First-principles data

When a 2D form of LaI2 (lanthanum diiodide) is calculated with DFT-PBEsol, the lattice constant a is 3.878 Å, the mean distance to the nearest neighbour is 3.318 Å, the height between the outermost atoms is 3.738 Å, the shortest distance from I to its first shell of neighbours is 3.318 Å and the longest distance from I to its first shell of neighbours is 3.878 Å.